DFT results

Formula, Symmetry, Method, Energy of formation [eV per atom]
Cl1 Mo1 Se1, "F-43m, no. 216", r²SCAN+rVV10, -0.94